1. AlNbZrC(112̄0) surface (P6̄m2), t_film = 4.8 Å: HSE06 work function 3.54 eV
2. Zn₃CdS₃Se(010) surface (Cm), t_film = 5.9 Å: r²SCAN+SOC (remark: doubtful: it includes the strain energy of another functional's geometry) surface energy 0.46 J/m2
3. GaAu₆Mg₅ (Immm): GGA-PBEsol density of states within about 0.4 eV of the Fermi level 0.277 states/eV per atom
4. MoHf₂Si₂ (P4/mbm): GGA-PBEsol energy of formation -0.83 eV/atom
5. AlBaP₂O₈ (P3̄m1), neutral hydrogen in an interstitial position, 36-atom supercell: HSE06 density of states within about 0.4 eV of the Fermi level 0.349 states/eV per atom
6. RbNa2SbO4 (I222): r²SCAN computed band gap 3.30 eV
7. MgKSbCl₆(112̄0) surface (P312), t_film = 13.4 Å: HSE06 surface energy 0.12 J/m2
8. delafossite CuScO₂ (R3̄m), rhodium dopant on a scandium site, 1/7 substitution: GGA-PBEsol substitution energy 7.22 eV